First-principles data

rev-vdW-DF2 run on 2H-NbS2, [11-20] axis strained uniaxially by +1% finished: calculated band-gap energy = 0.00 eV [lab value: unstrained NbS2 (2H, P63/mmc): band gap 0 eV (a metal, no gap)]
HSE06 run on KHBr2 (space group I4/mcm), +3% shear strain between [001] and [100] finished: calculated band-gap energy = 5.55 eV